First-principles data

formula & symmetry & case & theory & orientation-averaged phonon thermal conductivity at 300 K [W m-1 K-1] & phonon thermal conductivity perpendicular to the c-axis at 300 K [W m-1 K-1] & lattice thermal conductivity κ$_{L}$ along c at 300 K [W m-1 K-1] & orientation-averaged phonon thermal conductivity at 300 K for isotopically pure material [W m-1 K-1] \\
\hline
GaAl$_{2}$As$_{3}$ & P3m1, no. 156 & (10-10) biaxial strain, ε = -2% & PET-MAD-S 1.6 (machine-learned potential) & 47.47 & 51.67 & 39.06 & 48.05 \\
BeTe (beryllium telluride) & P4$_{2}$/mnm, no. 136 & - & PET-OMat-S (machine-learned potential) & 24.01 & 18.69 & 34.64 & 28.58 \\